Crystal & Space group & Functional & Calculated band gap Eg [eV] \\
\hline
CsBrF2 & #58 & DD-r2SCANH & 7.96 \\
Hf2ZrVZn2Ga2 & #21 & HISS & 0.00 \\